DFT results

According to r²SCAN+rVV10, initially bare AlN(10-10), after adsorbing 9.7 HF per nm² (0.93 nm² cell) (remark: a rebuilt layer, which a real surface needn't reach; from a provisional projection) has a baseline mean ICOHP per surviving Al–N back bond, prior to modification, surface Al that goes on to bond 1 added F of -6.19 eV and a ⟨ICOHP⟩ of intact Al–N backbonds, after modification, surface Al with 1 added F of -5.67 eV.